Calculated properties

SCAN run on Ag₂Al₂Se₃S (space group No. 5) finished: theoretical VBM–CBM gap = 1.89 eV
DFT-HSE06 run on K2Na2MgZn3P4 (space group Fmm2), +1% uniaxial strain along [100] finished: theoretical VBM–CBM gap = 1.60 eV